DFT results

When ordered MgScMo0.5W0.5O4 (C2/m) is calculated with PET-OMat-S (machine-learned potential) (remark: not the ground state; doubtful: it relaxed to a cell whose proportions differ from the given one's by over 8%), the minimum optical phonon frequency ω_min at the Γ point (imaginary modes negative) is 114.5 cm⁻¹.
We ran PET-OMat-S (machine-learned potential) on Zr2Co2Ag (Immm) (+0.75% biaxial strain in the (001) plane) (remark: without LO-TO splitting) and found that its top zone-centre optical mode is 259 cm⁻¹.
We ran HSE06 hybrid DFT on intermetallic BaAu3In (I4mm) and found that its V/N is 25.9 Å3/atom.
When intermetallic W4Rh (R-3m) is calculated with MACE-MPA-0 (machine-learned potential) (remark: without LO-TO splitting), the top zone-centre optical mode is 133 cm⁻¹.
We ran HSE12s on intermetallic Hf4Cr (I4/m) and found that its theoretical Eg is 0.00 eV.
We ran DFT-LDA on NaBiSeTe (R3m) and found that its theoretical Eg^dir is 1.315 eV.
When indium gallium aluminum antimonide (InGa2Al3Sb6) (P3m1) ((11-20)-plane biaxial strain: +2%) is calculated with r2SCAN meta-GGA, the E_strained − E_unstrained is 8.262 meV atom⁻¹ and the average of the two in-plane principal stresses (tension taken as positive) is 2.142 GPa.
We ran r2SCAN meta-GGA on Co3PtGeSi3 (R3) and found that its DOS near EF (about ±0.2 eV) is 0.441 states/eV per atom.